Simulation summary

| formula | space group | case | functional | remark | result |
|---|---|---|---|---|---|
| Na2Te3Mo3O16 | C2 | neutral missing O atom (V_{O}) (site 1 of 8), supercell size: 24 atoms | DFT-r2SCAN | - | average nearest-neighbor outward relaxation at the defect site -0.118 Å; largest displacement of a host atom 0.491 Å |
| Fe5Co3 | P4/mmm | neutral Fe-on-Co antisite defect (Fe_{Co}) (site 2 of 2), supercell size: 32 atoms | DFT-r2SCAN | - | average nearest-neighbor outward relaxation at the defect site 0.009 Å; largest displacement of a host atom 0.010 Å |
| Ag5Al7 | Pm | neutral Al vacancy (site 1 of 5), 24-atom cell | DFT-r2SCAN | - | average nearest-neighbor outward relaxation at the defect site -0.033 Å; largest displacement of a host atom 0.071 Å |
| Hg3Zn5S8 | Pm | neutral missing S atom (V_{S}) (site 7 of 8), supercell size: 32 atoms | DFT-r2SCAN | - | average nearest-neighbor outward relaxation at the defect site -0.097 Å; largest displacement of a host atom 1.662 Å |
| Hf2Sn2S5Se3 | P3m1 | neutral missing S atom (V_{S}) (site 5 of 5), supercell size: 48 atoms | r2SCAN+D3(BJ) | - | average nearest-neighbor outward relaxation at the defect site 0.063 Å; largest displacement of a host atom 0.065 Å |
| Y2PtZn5 | P2_1/m | neutral missing Zn atom (V_{Zn}) (7-fold site), supercell size: 32 atoms | DFT-r2SCAN | - | average nearest-neighbor outward relaxation at the defect site -0.039 Å; largest displacement of a host atom 0.198 Å |
| MgCuIn4 | I4/mcm | neutral Cu-on-In antisite, 24-atom cell | DFT-r2SCAN | doubtful: a label or description may not fit the structure that was computed | average nearest-neighbor outward relaxation at the defect site -0.147 Å |
| Mg8LaZn4 | I4/mmm | neutral missing Mg atom (V_{Mg}) (12-fold site), supercell size: 52 atoms | DFT-r2SCAN | - | average nearest-neighbor outward relaxation at the defect site -0.045 Å; largest displacement of a host atom 0.133 Å |
| Co6BGe2 | P-62m | neutral B-on-Ge antisite defect (B_{Ge}), supercell size: 27 atoms | DFT-r2SCAN | - | average nearest-neighbor outward relaxation at the defect site -0.118 Å; largest displacement of a host atom 0.266 Å |
| Nb8RuAl3C4 | Imm2 | neutral missing C atom (V_{C}) (site 2 of 2), supercell size: 32 atoms | DFT-r2SCAN | - | average nearest-neighbor outward relaxation at the defect site 0.006 Å; largest displacement of a host atom 0.096 Å |
| Y2Ni2Cu3 | C2/m | neutral Cu-on-Y antisite defect (Cu_{Y}), supercell size: 28 atoms | DFT-PBEsol | - | average nearest-neighbor outward relaxation at the defect site -0.047 Å; largest displacement of a host atom 0.324 Å |
| WMoCrC3 | P3m1 | neutral missing Cr atom (V_{Cr}), supercell size: 24 atoms | DFT-r2SCAN | - | average nearest-neighbor outward relaxation at the defect site 0.104 Å; largest displacement of a host atom 0.110 Å |
| Ni3Al | P6_3/mmc | neutral missing Ni atom (V_{Ni}), supercell size: 24 atoms | DFT-r2SCAN | - | average nearest-neighbor outward relaxation at the defect site -0.022 Å; largest displacement of a host atom 0.081 Å |
| ZrPdSb | Pnma | neutral missing Pd atom (V_{Pd}), supercell size: 24 atoms | DFT-r2SCAN | - | average nearest-neighbor outward relaxation at the defect site -0.150 Å; largest displacement of a host atom 0.198 Å |
| Ta3Au2 | I4/mmm | neutral Ta vacancy (next to 2 Au and 12 Ta), 25-atom cell | DFT-r2SCAN | - | average nearest-neighbor outward relaxation at the defect site -0.048 Å; largest displacement of a host atom 0.076 Å |
| Nb2VWC3 | R3m | neutral missing vanadium atom (Va_{V}), supercell size: 28 atoms | DFT-r2SCAN | - | average nearest-neighbor outward relaxation at the defect site 0.038 Å; largest displacement of a host atom 0.179 Å |